First-principles data

tetragonal K<sub>2</sub>Ca<sub>2</sub>AsBi in #99 was studied in DFT (LDA), where its electron effective mass m* equals 0.21 mₑ.
Within DFT (PBEsol), InAlN2 in P3m1 is found to have an electron effective mass m* of 0.13 mₑ.
Within DFT (LDA), monoclinic SnGe<sub>3</sub>Se<sub>3</sub>Te in #6 (uniaxially strained by -0.75% along [010]) (remark: doubtful) is found to have an electron effective mass m* of 0.22 mₑ.
InGaAlP3 in Cm was studied in DFT (PBEsol) (remark: doubtful), where its electron effective mass m* equals 0.35 mₑ.
Within DFT (r2SCAN), trigonal ordered Mg<sub>0.25</sub>Zn<sub>0.75</sub>O in #156 ((0001)-plane biaxial strain: -0.8%) is found to have an electron effective mass m* of 0.25 mₑ.
monoclinic ordered Ge<sub>0.5</sub>Si<sub>2.5</sub>N<sub>4</sub> in #6 was studied in DFT (PBE), where its electron effective mass m* equals 0.46 mₑ.
Within DFT (PBEsol), a free-standing 2D crystal of ordered SnS<sub>1.5</sub>Se<sub>0.5</sub> (remark: doubtful) is found to have an electron effective mass m* of 0.35 mₑ.
AlB3N4 in C2/m (+1% biaxial strain in the (001) plane, other dimensions held) was studied in r2SCAN+rVV10, where its electron effective mass m* equals 0.86 mₑ.
Within DFT (PBEsol), ZrSi5C6 in P3m1 is found to have an electron effective mass m* of 0.31 mₑ.
rhombohedral potassium niobate was studied in SCAN, where its electron effective mass m* equals 0.82 mₑ.
tetragonal La<sub>8</sub>O<sub>8</sub>STe<sub>3</sub> in #123 was studied in DFT (PBEsol), where its electron effective mass m* equals 0.84 mₑ.
Within DFT (r2SCAN), monoclinic WMoS<sub>2</sub>Se<sub>2</sub> in #6 (remark: doubtful) is found to have an electron effective mass m* of 0.56 mₑ.